Simulation summary

## Pb$_{2}$SrTe$_{3}$ (#164), neutral Te vacancy (next to 6 Pb), 24-atom cell, chemical potentials of the pure elements
hybrid DFT (HSE06) results
formation energy E$_{f}$: 2.52 eV

## As$_{3}$AuLa$_{2}$Rh$_{4}$ (#115), neutral Rh vacancy (site 2 of 3), 30-atom cell, chemical potentials of the pure elements
DFT (r2SCAN) results
formation energy E$_{f}$: 1.26 eV

## Cr$_{3}$Ta$_{4}$ (#191), neutral Cr vacancy, 28-atom cell, Cr-rich growth conditions
SevenNet-l3i5 (machine-learned potential) results
formation energy E$_{f}$: 2.53 eV

## GePdTe (#198), neutral Ge antisite on the Te site, 24-atom cell, chemical potentials of the pure elements
hybrid DFT (HSE06) results
remark: doubtful: it includes the strain energy of another functional's geometry
formation energy E$_{f}$: 1.03 eV